compound  space group  system  method  remark  result
orthorhombic yttrium scandate  Ibca, orthorhombic  neutral missing O atom, site 16f at 0.11 0.15 0.87, O-rich  r²SCAN  -  formation energy of the unrelaxed defect 7.03 eV; net moment change 0.0 Bohr magnetons
monoclinic hafnium oxide  P2_1/c, monoclinic  Hf-site Sc next to Hf-site Al  HSE06  the host may rearrange around Al_Hf–Sc_Hf(0)  (2−/0) transition level above the valence band 1.57 eV; (2−/0) transition level below the conduction band 4.12 eV
bixbyite indium oxide  -  In-site Mo next to In-site Ge  r²SCAN  -  association energy ((Ge(In)–Mo(In))^4+ from Ge(In)^+ + Mo(In)^3+, positive means attraction) -0.74 eV; association energy ((Ge(In)–Mo(In))^3+ from Ge(In)^+ + Mo(In)^2+, positive means attraction) -0.52 eV
trigonal Na2GeTeO6(0001) surface  P-31c, trigonal  top layer Na, then 3 O, from the bulk band edges  HSE06  -  valence band maximum below the vacuum level 6.00 eV
wurtzstannite copper zinc germanium sulfide(110) surface  -  top layer ZnS, then CuS  r²SCAN  -  Δz of surface Zn (positive away from the slab center) -0.57 Å; Δz of surface S (positive away from the slab center) 0.09 Å
Y5Mg4Al  P4/mmm  (101) surface, ending in YMg over YMg and YAl  r²SCAN  -  scalar surface stress ½ Tr f (positive if tensile) 1.3 N/m
Ba2Sb  I4/mmm  (110) surface, ending in half a plane of Ba over BaSb  r²SCAN+rVV10  -  Δz of surface Ba (positive away from the slab center) 0.07 Å
hexagonal chromium titanium aluminum carbide  P6_3/mmc, hexagonal  neutral missing Al atom, Al-rich  r²SCAN  -  defect formation enthalpy ΔHf 2.69 eV
tetragonal CaPdPtGe2(100) surface  P4/nmm, tetragonal  top layer CaPdPtGe2, then CaPdPtGe2  r²SCAN  -  E_surf 0.98 J m-2
beta-NiB4O7(100) surface  -  top layer O, then B, from the bulk band edges  HSE06  -  valence band maximum below the vacuum level 10.72 eV
orthorhombic titanium oxybromide  Pmmn, orthorhombic  -  r²SCAN+U+rVV10  -  layer thickness d (between outermost atomic centres) 5.61 Å; relaxation strain of the exfoliated layer 0.0 %; interlayer d-spacing of the bulk 8.51 Å; minimum interatomic separation between neighbouring layers 3.88 Å
CuAu-I ordered InGaAs2  -  In-site Si next to In-site Si, an ordered alloy  HSE06  -  net spin moment at charge +2 0 Bohr magnetons
V3Ni  Pm-3n  dilute Mg solute  r²SCAN  it replaces V; with a chemical potential of -0.13 eV for the replaced atom  heat of solution ΔH_sol from the pure element 1.25 eV
monoclinic YAu3Si2(100) surface  C2/m, monoclinic  top layer Si, then Au  r²SCAN  -  E_surf 1.25 J m-2
rhombohedral magnesium hafnate(11-20) surface  R3c, rhombohedral  top layer a half layer of O, then O, a half layer of O and Mg2Hf2  r²SCAN  -  occupied surface-state energy referenced to the valence band top 0.77 eV; unoccupied surface-state depth (Ec − Ess) 0.86 eV; scalar surface stress ½ Tr f (positive if tensile) 3.9 N/m
cotunnite-type lead bromide(100) surface  -  top layer Br, then Pb and Br, from the bulk band edges  HSE06  -  valence band maximum below the vacuum level 7.58 eV